{"formula": "first transition state in the aqueous cleavage of the Ge-O bond of Ge(GeH3)3-OH (a cluster model of germanium) by HF with H3O⁺", "case": "3 further explicit waters, etchant at 1 mol/L, its parts already together, associative path; at this point: Ge-F forms and H transfer", "xc": "ωB97M-V/SMD//B3LYP-D4", "Wiberg bond index of the Ge–O bond to the leaving group": 0.42, "charge of the central Ge in Knizia's intrinsic atomic orbital scheme [e]": 0.39, "net atomic charge of the leaving O from IAO population analysis [e]": -0.69, "Wiberg bond index of the forming Ge–F bond": 0.17}
{"formula": "the second intermediate in the aqueous cleavage of the Ge-O bond of GeCl3-OGeH3 (a cluster model of GeO2) by HCl", "case": "3 further explicit waters, etchant at 1 mol/L, its parts already together, associative path; at this point: adduct", "xc": "ωB97M-V/SMD//B3LYP-D4", "Wiberg bond index of the Ge–O bond to the leaving group": 0.42, "charge of the central Ge in Knizia's intrinsic atomic orbital scheme [e]": 1.09, "net atomic charge of the leaving O from IAO population analysis [e]": -0.78}
{"formula": "first transition state in the aqueous cleavage of the Ge-O bond of Ge(OH)3-OH by HF2⁻", "case": "3 further explicit waters, etchant at 1 mol/L, associative path; at this point: Ge-F forms", "xc": "ωB97M-V/SMD//B3LYP-D4", "Wiberg bond index of the Ge–O bond to the leaving group": 0.77, "charge of the central Ge in Knizia's intrinsic atomic orbital scheme [e]": 1.76, "net atomic charge of the leaving O from IAO population analysis [e]": -0.87, "Wiberg bond index of the forming Ge–F bond": 0.16}
{"formula": "first intermediate of Ge–O bond scission in Ge(OH)₃-OGe(OH)₃ (GeO₂ cluster model) by HBr in water", "case": "3 further explicit waters, etchant at 1 mol/L, its parts already together, associative path; at this point: adduct", "xc": "ωB97M-V/SMD//B3LYP-D4", "Wiberg bond index of the Ge–O bond to the leaving group": 0.61, "charge of the central Ge in Knizia's intrinsic atomic orbital scheme [e]": 1.63, "net atomic charge of the leaving O from IAO population analysis [e]": -0.93, "Wiberg bond index of the newly formed Ge–Br bond": 0.42}
{"formula": "second intermediate in the aqueous cleavage of the Ge-O bond of Ge(OH)F2-OGe(OH)3 (a cluster model of GeO2) by water", "case": "3 further explicit waters, in pure water, associative path; at this point: adduct", "xc": "ωB97M-V/SMD//B3LYP-D4", "Wiberg bond index of the Ge–O bond to the leaving group": 0.63, "charge of the central Ge in Knizia's intrinsic atomic orbital scheme [e]": 1.78, "net atomic charge of the leaving O from IAO population analysis [e]": -0.96}
{"formula": "transition state in the aqueous cleavage of the Ge-O bond of Ge(GeH3)3-OH (a cluster model of germanium) by HF", "case": "3 further explicit waters, etchant at 1 mol/L, direct path with no adduct; at this point: Ge-F forms, Ge-O breaks and 4 H transfers", "xc": "ωB97M-V/SMD//B3LYP-D4", "Wiberg bond index of the Ge–O bond to the leaving group": 0.52, "charge of the central Ge in Knizia's intrinsic atomic orbital scheme [e]": 0.46, "net atomic charge of the leaving O from IAO population analysis [e]": -0.87, "Wiberg bond index of the forming Ge–F bond": 0.20}
{"formula": "Ge(OH)F₂–OGe(OH)₃ in an aqueous environment", "case": "bond at the dash intact, prior to any attack", "xc": "ωB97M-V/SMD//B3LYP-D4", "Wiberg bond index of the Ge–O bond to the leaving group": 0.81, "charge of the central Ge in Knizia's intrinsic atomic orbital scheme [e]": 1.93, "net atomic charge of the leaving O from IAO population analysis [e]": -0.93, "ε_HOMO [eV]": -11.834, "E_LUMO (possibly a diffuse state) [eV]": 0.114}
{"formula": "the third intermediate in the aqueous cleavage of the Ge-O bond of Ge(OH)2F-OGe(OH)3 (a cluster model of GeO2) by acid hydrolysis with H3O⁺", "case": "3 further explicit waters, etchant at 1 mol/L, associative path; at this point: adduct", "xc": "ωB97M-V/SMD//B3LYP-D4", "Wiberg bond index of the Ge–O bond to the leaving group": 0.38, "charge of the central Ge in Knizia's intrinsic atomic orbital scheme [e]": 1.80, "net atomic charge of the leaving O from IAO population analysis [e]": -0.80}
{"formula": "intermediate in the aqueous cleavage of the Ge-O bond of GeH(GeH3)2-OH (a cluster model of germanium) by HCl", "case": "3 further explicit waters, etchant at 1 mol/L, its parts already together, associative path; at this point: adduct", "xc": "ωB97M-V/SMD//B3LYP-D4", "Wiberg bond index of the Ge–O bond to the leaving group": 0.17, "charge of the central Ge in Knizia's intrinsic atomic orbital scheme [e]": 0.37, "net atomic charge of the leaving O from IAO population analysis [e]": -0.76, "Wiberg bond index of the newly formed Ge–Cl bond": 0.60}
{"formula": "second intermediate in the aqueous cleavage of the Ge-O bond of Ge(OH)3-OGe(OH)3 (a cluster model of GeO2) by acid hydrolysis with H3O⁺", "case": "3 further explicit waters, etchant at 1 mol/L, associative path; at this point: adduct", "xc": "ωB97M-V/SMD//B3LYP-D4", "Wiberg bond index of the Ge–O bond to the leaving group": 0.46, "charge of the central Ge in Knizia's intrinsic atomic orbital scheme [e]": 1.76, "net atomic charge of the leaving O from IAO population analysis [e]": -0.80}
{"formula": "the third intermediate in the aqueous cleavage of the Ge-O bond of Ge(OH)3-OSiH3 (a cluster model of SiGe's oxide) by H2SO4", "case": "3 further explicit waters, etchant at 1 mol/L, its parts already together, associative path; at this point: adduct", "xc": "ωB97M-V/SMD//B3LYP-D4", "Wiberg bond index of the Ge–O bond to the leaving group": 0.37, "charge of the central Ge in Knizia's intrinsic atomic orbital scheme [e]": 1.73, "net atomic charge of the leaving O from IAO population analysis [e]": -0.82}
{"formula": "fourth transition state in the aqueous cleavage of the Ge-O bond of Ge(OH)2F-OGe(OH)3 (a cluster model of GeO2) by HF", "case": "3 further explicit waters, etchant at 1 mol/L, associative path; at this point: H transfer", "xc": "ωB97M-V/SMD//B3LYP-D4", "Wiberg bond index of the Ge–O bond to the leaving group": 0.63, "charge of the central Ge in Knizia's intrinsic atomic orbital scheme [e]": 1.78, "net atomic charge of the leaving O from IAO population analysis [e]": -0.95}
{"formula": "third transition state in the aqueous cleavage of the Ge-O bond of GeCl2(OH)-OGeH3 (a cluster model of GeO2) by water", "case": "3 further explicit waters, in pure water, associative path; at this point: H transfer", "xc": "ωB97M-V/SMD//B3LYP-D4", "Wiberg bond index of the Ge–O bond to the leaving group": 0.54, "charge of the central Ge in Knizia's intrinsic atomic orbital scheme [e]": 1.46, "net atomic charge of the leaving O from IAO population analysis [e]": -0.84}
{"formula": "first TS of the aqueous GeCl₂(OH)-OGeH₃ + HF reaction (Ge-O bond breaking, cluster model of GeO₂)", "case": "3 further explicit waters, etchant at 1 mol/L, associative path; at this point: Ge-F forms and 2 H transfers", "xc": "ωB97M-V/SMD//B3LYP-D4", "Wiberg bond index of the Ge–O bond to the leaving group": 0.79, "charge of the central Ge in Knizia's intrinsic atomic orbital scheme [e]": 1.43, "net atomic charge of the leaving O from IAO population analysis [e]": -0.90, "Wiberg bond index of the forming Ge–F bond": 0.14}
{"formula": "intermediate in the aqueous cleavage of the Ge-O bond of Ge(OH)3-OSiH3 (a cluster model of SiGe's oxide) by OH⁻", "case": "3 further explicit waters, etchant at 1 mol/L, associative path; at this point: adduct", "xc": "ωB97M-V/SMD//B3LYP-D4", "Wiberg bond index of the Ge–O bond to the leaving group": 0.55, "charge of the central Ge in Knizia's intrinsic atomic orbital scheme [e]": 1.71, "net atomic charge of the leaving O from IAO population analysis [e]": -1.02}
{"formula": "first intermediate in the aqueous cleavage of the Ge-O bond of Ge(OH)2F-OSiH3 (a cluster model of SiGe's oxide) by water", "case": "3 further explicit waters, in pure water, associative path; at this point: adduct", "xc": "ωB97M-V/SMD//B3LYP-D4", "Wiberg bond index of the Ge–O bond to the leaving group": 0.70, "charge of the central Ge in Knizia's intrinsic atomic orbital scheme [e]": 1.78, "net atomic charge of the leaving O from IAO population analysis [e]": -0.99}
{"formula": "the second intermediate in the aqueous cleavage of the Ge-O bond of Ge(OH)2F-OGe(OH)3 (a cluster model of GeO2) by water", "case": "3 further explicit waters, in pure water, associative path; at this point: adduct", "xc": "ωB97M-V/SMD//B3LYP-D4", "Wiberg bond index of the Ge–O bond to the leaving group": 0.68, "charge of the central Ge in Knizia's intrinsic atomic orbital scheme [e]": 1.76, "net atomic charge of the leaving O from IAO population analysis [e]": -0.94}
{"formula": "the fourth transition state in the aqueous cleavage of the Ge-O bond of GeF3-OGe(OH)3 (a cluster model of GeO2) by HCl", "case": "3 further explicit waters, etchant at 1 mol/L, its parts already together, associative path; at this point: H transfer", "xc": "ωB97M-V/SMD//B3LYP-D4", "Wiberg bond index of the Ge–O bond to the leaving group": 0.36, "charge of the central Ge in Knizia's intrinsic atomic orbital scheme [e]": 1.69, "net atomic charge of the leaving O from IAO population analysis [e]": -0.77}
{"formula": "transition state in the aqueous cleavage of the Ge-O bond of Ge(GeH3)3-OH (a cluster model of germanium) by HCl", "case": "3 further explicit waters, etchant at 1 mol/L, its parts already together, direct path with no adduct; at this point: Ge-Cl forms, Ge-O breaks and 2 H transfers", "xc": "ωB97M-V/SMD//B3LYP-D4", "Wiberg bond index of the Ge–O bond to the leaving group": 0.60, "charge of the central Ge in Knizia's intrinsic atomic orbital scheme [e]": 0.39, "net atomic charge of the leaving O from IAO population analysis [e]": -0.85, "Wiberg bond index of the forming Ge–Cl bond": 0.13}
{"formula": "first transition state in the aqueous cleavage of the Ge-O bond of Ge(OH)3-OSi(OH)3 (a cluster model of SiGe's oxide) by acid hydrolysis with H3O⁺", "case": "3 further explicit waters, etchant at 1 mol/L, associative path; at this point: Ge-O forms", "xc": "ωB97M-V/SMD//B3LYP-D4", "Wiberg bond index of the Ge–O bond to the leaving group": 0.71, "charge of the central Ge in Knizia's intrinsic atomic orbital scheme [e]": 1.78, "net atomic charge of the leaving O from IAO population analysis [e]": -0.97, "Wiberg bond index of the forming Ge–O bond": 0.18}
{"formula": "reaction intermediate for cleavage of the Ge–O bond in Ge(OGeH₃)(OH)₂-OGeH₃ (GeO₂ cluster model) by HCl in aqueous solution", "case": "3 further explicit waters, etchant at 1 mol/L, its parts already together, associative path; at this point: adduct", "xc": "ωB97M-V/SMD//B3LYP-D4", "Wiberg bond index of the Ge–O bond to the leaving group": 0.46, "charge of the central Ge in Knizia's intrinsic atomic orbital scheme [e]": 1.61, "net atomic charge of the leaving O from IAO population analysis [e]": -0.78, "Wiberg bond index of the newly formed Ge–Cl bond": 0.56}
{"formula": "the second transition state in the aqueous cleavage of the Ge-O bond of Ge(OH)3-OGe(OH)3 (a cluster model of GeO2) by two HF", "case": "3 further explicit waters, etchant at 1 mol/L, its parts already together, associative path; at this point: H transfer", "xc": "ωB97M-V/SMD//B3LYP-D4", "Wiberg bond index of the Ge–O bond to the leaving group": 0.46, "charge of the central Ge in Knizia's intrinsic atomic orbital scheme [e]": 1.79, "net atomic charge of the leaving O from IAO population analysis [e]": -0.84}
{"formula": "third intermediate in the aqueous cleavage of the Ge-O bond of GeCl(OH)2-OGeH3 (a cluster model of GeO2) by water", "case": "3 further explicit waters, in pure water, associative path; at this point: adduct", "xc": "ωB97M-V/SMD//B3LYP-D4", "Wiberg bond index of the Ge–O bond to the leaving group": 0.48, "charge of the central Ge in Knizia's intrinsic atomic orbital scheme [e]": 1.62, "net atomic charge of the leaving O from IAO population analysis [e]": -0.79}
{"formula": "first intermediate in the aqueous cleavage of the Ge-O bond of Ge(OH)3-OSi(OH)3 (a cluster model of SiGe's oxide) by H2O2 (keeping its O-O bond)", "case": "3 further explicit waters, etchant at 1 mol/L, associative path; at this point: adduct", "xc": "ωB97M-V/SMD//B3LYP-D4", "Wiberg bond index of the Ge–O bond to the leaving group": 0.63, "charge of the central Ge in Knizia's intrinsic atomic orbital scheme [e]": 1.73, "net atomic charge of the leaving O from IAO population analysis [e]": -0.99}